Calculated properties

gallium zinc oxide (amorphous, 2 Ga per 1 Zn), O atom (bonded to 2 Ga and 1 Zn; 2.51 Å from the defect) at an O vacancy (charge 0; the missing O was bonded to 3 Ga; nearest metals Ga at 1.6 Å, Ga at 1.7 Å, Ga at 2.4 Å, Ga at 2.8 Å and Zn at 3.1 Å) by HSE06 on r2SCAN geometries (remark: such values missed their lab check; a learned potential made the glass; includes a lasting rearrangement of the glass) -> C_Q (e²qQ/h) of ¹⁷O 5.83 MHz
amorphous 1:3:2 indium-gallium-zinc oxide, O atom (bonded to 2 Ga and 1 Zn; 3.80 Å from the defect) at interstitial H (charge -1; as a hydroxyl; nearest metals Ga at 2.3 Å, Zn at 2.6 Å, Ga at 2.7 Å, Zn at 2.9 Å and Zn at 3.3 Å) by LAK on r2SCAN geometries (remark: such values missed their lab check; a learned potential made the glass; metals trap two of the electrons, and in HSE06 such forms are almost never as stable as charge +1) -> C_Q (e²qQ/h) of ¹⁷O 4.23 MHz
amorphous 1:1:4 indium-gallium-zinc oxide, O atom (bonded to 1 In and 3 Zn; 3.06 Å from the defect) at an O vacancy holding one H (charge -1; as H on metal; the missing O was bonded to 4 Zn; nearest metals Zn at 1.5 Å, Zn at 1.7 Å, In at 2.1 Å, Zn at 2.7 Å and Zn at 3.3 Å) by LAK on r2SCAN geometries (remark: such values missed their lab check; a learned potential made the glass; it may ionize in a larger cell; metals trap two of the electrons, and in HSE06 such forms are almost never as stable as charge +1) -> C_Q (e²qQ/h) of ¹⁷O 2.72 MHz
indium gallium oxide (amorphous, 1 In per 1 Ga), O atom (bonded to 3 In and 1 Ga; 3.24 Å from the defect) at an O vacancy holding one H (charge -1; as H on metal; the missing O was bonded to 3 In; nearest metals In at 1.7 Å, In at 1.9 Å, In at 2.4 Å, Ga at 3.4 Å and In at 3.4 Å) by HSE06 on r2SCAN geometries (remark: such values missed their lab check; a learned potential made the glass; metals trap two of the electrons, and in HSE06 such forms are almost never as stable as charge +1) -> C_Q (e²qQ/h) of ¹⁷O 1.24 MHz
a-InGaZnO4 at a low density of 4.75 g/cm³, O atom (bonded to 1 In and 2 Ga; 3.64 Å from the defect) at interstitial H (charge -1; as H on metal; nearest metals In at 1.9 Å, Zn at 1.9 Å, In at 2.3 Å, Ga at 3.1 Å and In at 3.3 Å) by r²SCAN (remark: such values missed their lab check; a learned potential made the glass; usually not the lowest form at this charge; includes a lasting rearrangement of the glass) -> C_Q (e²qQ/h) of ¹⁷O 4.26 MHz, EFG asymmetry parameter η 0.22
amorphous 5:1:3 indium-gallium-zinc oxide, O atom (bonded to 3 In and 1 Zn; 2.72 Å from the defect) at an O vacancy (charge 0; the missing O was bonded to 2 In, 1 Ga and 1 Zn; nearest metals In at 1.6 Å, In at 2.0 Å, Zn at 2.5 Å, Ga at 2.8 Å and Zn at 3.6 Å) by LAK on r2SCAN geometries (remark: such values missed their lab check; a learned potential made the glass) -> C_Q (e²qQ/h) of ¹⁷O -2.18 MHz
amorphous 4:2:3 indium-gallium-zinc oxide, O atom (bonded to 1 Ga and 3 Zn; 3.76 Å from the defect) at interstitial H (charge +1; as a hydroxyl; nearest metals Zn at 2.3 Å, Zn at 2.4 Å, Zn at 2.8 Å, In at 2.9 Å and Zn at 2.9 Å) by LAK on r2SCAN geometries (remark: such values missed their lab check; a learned potential made the glass) -> C_Q (e²qQ/h) of ¹⁷O 3.76 MHz
amorphous In-Ga oxide (In:Ga = 3:1), O atom (bonded to 3 In and 1 Ga; 3.57 Å from the defect) at an O vacancy (charge +2; the missing O was bonded to 3 In and 1 Ga; nearest metals Ga at 1.9 Å, In at 2.3 Å, In at 2.5 Å, In at 2.5 Å and In at 3.4 Å) by r²SCAN (remark: such values missed their lab check; a learned potential made the glass; includes a lasting rearrangement of the glass) -> C_Q (e²qQ/h) of ¹⁷O -1.85 MHz, EFG asymmetry parameter η 0.54